DFT results

## anti-CdCl2-type caesium oxide (space group R-3m, rhombohedral), under 4 GPa
DFT (PBE) results
hole effective mass (harmonic mean over directions): 1.331 m_e

## ordered K0.5Li0.5Ta0.5Nb0.5O3 (space group R3, rhombohedral)
DFT (PBEsol) results
remark: doubtful
hole effective mass (harmonic mean over directions): 2.197 m_e

## GaAl2BN4 (space group P-6m2)
PBE+D3(BJ) results
hole effective mass (harmonic mean over directions): 0.530 m_e

## MgLa2O4 (space group I4/mmm), +0.8% biaxial strain in the (001) plane
LDA (VWN) results
remark: doubtful
hole effective mass (harmonic mean over directions): 2.179 m_e